LDA gives Pb3CdSe3Te (R3m) a computed lowest direct bandgap of 0.539 eV.
LDA predicts that AgTaWMo (Pm) has a V/N of 16.0 Å3/atom.
PBEsol gives KLaRbS4Y (P2/m) (remark: doubtful) an electron effective mass of 0.59 m0.
PBEsol gives BiMoN3 (bismuth molybdenum nitride) (Cmcm) (remark: without LO-TO splitting) an ω_max(Γ) of 865 cm^-1.